Computed values

## germanium diiodide (GeI2), two-dimensional crystal
HSE06 results
calculated band gap: 2.8 eV

## antiperovskite Ti3AlN
MACE-MPA-0 (machine-learned potential) results
volume: 14 Å³/atom

## TiSiO4 (space group Cmmm), at 5 GPa
PBEsol results
bulk modulus: 281 GPa

## Na4H3F (space group P4/mmm)
SevenNet-l3i5 (machine-learned potential) results
volume: 14 Å³/atom